DFT results

According to PBE, ordered In0.5Ga0.5Te (space group I222) (-3% biaxial strain in the (001) plane) (remark: without LO-TO splitting) has a highest phonon wavenumber at q = 0 (without LO–TO splitting) of 201 cm^-1.
According to r2SCAN+rVV10, Co2NiAl (space group Pmmm) has a magnetization M of 0.90 μB per atom.
According to r²SCAN, 2H delafossite AgCoO2 (remark: without LO-TO splitting) has a highest phonon wavenumber at q = 0 (without LO–TO splitting) of 674 cm^-1.
At the r²SCAN level, SrHfO3 (space group P4mm) (remark: doubtful) shows a harmonic average of the effective mass of holes over crystal directions of 1.245 m_e.
According to PBE, Sn3CdMgSe5 (space group Cm) has an E_f of -0.58 eV atom⁻¹.
According to rev-vdW-DF2, GeBi2Sb2Te7 (space group P3m1) (+1% biaxial strain in the (0001) plane) (remark: doubtful: the gap is so narrow that the bands may be inverted) has a harmonic average of the effective mass of holes over crystal directions of 0.059 m_e.
According to HSE06, LaScTa2O8 (space group Cm) has a calculated minimum direct energy gap of 5.338 eV.
At the AM05 level, Ta3Ti2C5 (space group C2/m) (+0.75% uniaxial strain along [010]) shows a calculated energy band gap of 0.00 eV.